Computed values

According to r2SCAN molecular dynamics, the recoil ejection of Br from the surface of H-passivated Si(100)-2×1 (one H on every dimer atom) after H-to-Br exchange at an areal density of 6.8 nm⁻² (T = 0 K, cell area A = 1.18 nm², outward recoil ⊥ surface, outermost Br bound to 1 surface Si) (remark: not checked against measurements) has an estimated kinetic energy remaining in the outward motion of Br once free of the surface, given a recoil of 4.862 eV of 0.15 eV and an estimated kinetic energy remaining in the outward motion of Br once free of the surface, given a recoil of 5.236 eV of 0.68 eV.